{"formula": "chalcopyrite CdSiP₂", "case": "point defect Cu_Si, on 1 of 10 sublattice sites", "xc": "r²SCAN+rVV10", "remark": "doubtful", "substitution energy [eV]": 2.55}
{"formula": "Sr5AgZn4", "sg": "P4/mmm", "case": "(101) surface, 7.5 Å film", "xc": "optPBE-vdW", "density of states within about 0.2 eV of the Fermi level [states/eV per atom]": 0.834}
{"formula": "Li₂CaHfF₈", "sg": "I4̄", "case": "point defect O_F (next to 1 Hf and 1 Li), on 1 of 32 sublattice sites", "xc": "PBE0", "calculated gap between filled and empty levels [eV]": 4.835, "net spin moment of the cell [μB]": 1, "largest spin moment on one atom [μB]": 0.831}
{"formula": "WMoS₃Se", "sg": "Cm", "case": "free-standing 2D crystal, 3 layers thick", "xc": "r²SCAN+D3(BJ)", "mean distance to the nearest neighbour [Å]": 2.421, "height between the outermost atoms [Å]": 15.89, "mean spacing of the layers [Å]": 6.309}
{"formula": "SrVCoP₂", "sg": "I4̄m2", "xc": "MACE-MPA-0 (machine-learned potential)", "elastic constant C44 [GPa]": 24.26, "Poisson's ratio (Hill average)": 0.304, "longitudinal speed of sound in a polycrystal [km/s]": 4.826, "transverse speed of sound in a polycrystal [km/s]": 2.561, "elastic Debye temperature [K]": 325.3}
{"formula": "Ba₃Ga₂Ge₂(010) surface", "sg": "Immm", "case": "12.4 Å thick layer", "xc": "HSE06 hybrid DFT", "calculated band gap [eV]": 0.00}
{"formula": "SrPb₂F₆(001) surface", "sg": "Immm", "case": "12.4 Å thick layer", "xc": "DFT-LDA", "electron affinity [eV]": 2.25}
{"formula": "Fr₂AgTlI₆", "sg": "Fm3̄m", "case": "point defect Mg_Tl, on 1 of 4 sublattice sites", "xc": "SCAN+rVV10", "remark": "doubtful: it includes the strain energy of another functional's geometry", "substitution energy [eV]": -1.69}
{"formula": "CaSb3", "sg": "C2/m", "case": "neutral Sb interstitial, 32-atom cell, Sb-rich", "xc": "r²SCAN+rVV10+SOC", "remark": "doubtful: it includes the strain energy of another functional's geometry", "defect formation energy [eV]": 1.46}
{"formula": "SnTe", "sg": "Pnma", "case": "sheet, 3 layers", "xc": "r²SCAN+rVV10", "ionization energy [eV]": 4.31}
{"formula": "YbNi₄Au", "sg": "F4̄3m", "case": "point defect Va_Yb×, supercell of 24 atoms", "xc": "HSE06 hybrid DFT", "density of states within about 0.4 eV of the Fermi level [states/eV per atom]": 0.429, "spin polarisation near the Fermi level [%]": -59.68, "largest spin moment on one atom [μB]": 0.846}
{"formula": "Ti₃CAsN", "sg": "P3̄m1", "case": "point defect N_As×, supercell of 48 atoms", "xc": "HSE06 hybrid DFT", "density of states within about 0.4 eV of the Fermi level [states/eV per atom]": 0.286}
{"formula": "Ba₂HfO₄", "sg": "I4/mmm", "xc": "MACE-MPA-0 (machine-learned potential)", "volume [Å³/atom]": 17.2}
{"formula": "beta-RbSiH₃(100) surface", "case": "13.8 Å thick layer", "xc": "DFT-LDA", "electron affinity [eV]": 2.38}
{"formula": "LaPdAuAg(112̄0) surface", "sg": "R3m", "case": "11.5 Å thick layer", "xc": "TM", "density of states within about 0.2 eV of the Fermi level [states/eV per atom]": 0.475}
{"formula": "TiMo3W2PtAl", "sg": "Pm", "xc": "MACE-MPA-0 (machine-learned potential)", "energy of formation [eV/atom]": -0.22}